Simulation summary

Compound, Symmetry, System, Theory, Remark, Result
BaGa₄PdPt₂, "R-3m, rhombohedral", -, r²SCAN, -, field gradient Vzz (Ba) -0.33 ×10²¹ V/m²; quadrupole coupling size (Ba) 1.89 MHz; highest NQR line (Ba) 0.943 MHz; field gradient Vzz (Pd) 0.19 ×10²¹ V/m²
AuNbTa₃, "P-1, triclinic", -, r²SCAN, -, quadrupole coupling size (Au) 124 MHz; highest NQR line (Au) 63.4 MHz
Ca₅InZn₂, "I4/mcm, tetragonal", -, r²SCAN, -, field gradient Vzz (Zn) -1.88 ×10²¹ V/m²; field gradient's asymmetry (Zn) 0.54; quadrupole coupling size (Zn) 5.56 MHz; highest NQR line (Zn) 1.58 MHz; field gradient Vzz (In) 3.59 ×10²¹ V/m²; field gradient's asymmetry (In) 0.00
Ba₂IrRhSr₆, "Fm-3m, cubic", -, r²SCAN, -, field gradient Vzz (Ir) 0.00 ×10²¹ V/m²
BaO₅Ti₂, "Pnma, orthorhombic", "chlorine atom occupying an oxygen lattice site, Wyckoff 4c, x = 0.1, y = 0.25, z = 0.92", DD-RSH-CAM, further charges may be stable, transition level below conduction band (+1/0) 1.41 eV
Au₂Pd₅Pt, "Pbam, orthorhombic", 197Au Mössbauer resonance, r²SCAN, -, quadrupole splitting (Au) 0.08 mm/s; field gradient Vzz (Au) 0.72 ×10²¹ V/m²; field gradient's asymmetry (Au) 0.24
Ru₃SiY₂, "R-3m, rhombohedral", -, r²SCAN, -, mean spins with what they induce (Ru) 0.46 μB
Hf₃N₂O₃, "Cmcm, orthorhombic", -, r²SCAN with HSE06 band edges, -, p type limit above valence band 2.28 eV; n type limit below conduction band 1.96 eV